Cu (Fm-3m), Co-Co pair (Co on Cu's site), 108-site supercell, 3.58 Å apart, on lattice sites 3.57 Å apart, sharing 4 host neighbours, parallel moments by DFT-r2SCAN (remark: a lower filling of the d orbitals may be missing) -> atomic magnetic moment of cobalt 1.87 μB
cubic OsAl (Pm$\bar{3}$m, no. 221), Co diffusing by the vacancy mechanism, replacing aluminum, with an aluminum-site vacancy as its partner by PBEsol on r²SCAN geometries (remark: in the lowest pair an atom of Os has filled the Al vacancy and left its own site empty) -> Co magnetic moment in the lowest-energy configuration 0.37 μB